When BaHfSnTe5 [P-1] is calculated with r2SCAN, the energy of formation is -0.9 eV per atom. We ran r²SCAN+rVV10 on Ta3Al3Bi4 [Cm] and found that its energy of formation is -0.1 eV per atom. When NaSc5Ti2VN9 [P3m1] is calculated with r2SCAN, the energy of formation is -1.8 eV per atom. When Sc2SbSe [Pmmn] is calculated with r2SCAN, the energy of formation is -1.5 eV per atom. We ran r²SCAN+U+rVV10 on Bi2CoSnO6 [P21/c] and found that its energy of formation is -1.5 eV per atom. When ZnSn2Sb2 [C2] is calculated with r²SCAN+rVV10, the energy of formation is -0.1 eV per atom. When Cu9CoO5 [P2/c] is calculated with r²SCAN+rVV10, the energy of formation is -0.5 eV per atom. We ran r²SCAN+rVV10 on Cs5KAsI3 [P21/c] and found that its energy of formation is -1.2 eV per atom. When In7Si [R-3m] is calculated with PBEsol, the energy of formation is 0.1 eV per atom. We ran r²SCAN+rVV10 on FeBSe3 [P-1] and found that its energy of formation is -0.2 eV per atom. When BiRu2O5 [Pnma] is calculated with r²SCAN+rVV10, the energy of formation is -1.2 eV per atom. When BC3N [R3m] is calculated with r2SCAN, the energy of formation is -0.4 eV per atom.